Compound & Space group & Theory & Remark & Mixing energy relative to InGaSb2 and AlGaSb2 in the P3m1 structure [meV atom⁻¹] \\
\hline
AlIn2Ga3Sb6 & P31m & HSE06 & doubtful: it includes the strain energy of another functional's geometry & -2.388 \\